Simulation summary

NiO (R-3m, #166), neutral H_i, 28-atom supercell, O-rich conditions by PBEsol => formation enthalpy 1.54 eV
PtTe2 (P-3m1), neutral H interstitial, 27-atom cell, Pt-rich by PBE => formation enthalpy 0.83 eV
rock-salt ZnO (Fm-3m, #225), neutral V_O, 32-atom supercell, Zn-rich conditions by MACE-MPA-0 (machine-learned potential) => formation enthalpy 1.79 eV
TaMo3S4Se4 (P3m1, #156), neutral V_Se (site 2 of 4), 36-atom supercell, referenced to the pure elements by PET-OMat-S (machine-learned potential) (remark: doubtful: it includes the strain energy of another functional's geometry) => formation enthalpy 2.76 eV
ordered GaSe0.5S0.5, neutral Ga_Se in a sheet, 32-atom supercell, referenced to the pure elements by PBEsol => formation enthalpy 3.27 eV
ordered Si0.75Ge0.25O2 (C2, #5), neutral V_Si (site 1 of 2), 24-atom supercell, referenced to the pure elements by WC (remark: doubtful: it includes the strain energy of another functional's geometry) => formation enthalpy 15.34 eV
SnSi5 (I-4m2, #119), neutral Si_Sn, 30-atom supercell, Si-rich conditions by PBEsol => formation enthalpy 0.08 eV
ordered Ge0.25Si0.75 (P3m1, #156), neutral V_Ge, 36-atom supercell, Ge-rich conditions by r2SCAN => formation enthalpy 3.53 eV
MgTaNbO6 (P42nm), neutral Ta-on-Nb antisite, 36-atom cell, from the pure elements by PBEsol => formation enthalpy -0.61 eV
Ba2IrO4 (I4/mmm), neutral O interstitial, 35-atom cell, from the pure elements by r2SCAN+D3(BJ)-ATM => formation enthalpy 1.31 eV
B3 AlSb, neutral V_Sb, 54-atom supercell, Sb-rich conditions by PET-OMat-S (machine-learned potential) => formation enthalpy 3.38 eV
Hf2GeSiO8 (I-4m2), neutral O vacancy (next to 1 Si), 36-atom cell, from the pure elements by MACE-MPA-0+D3(BJ) (machine-learned potential) => formation enthalpy 5.66 eV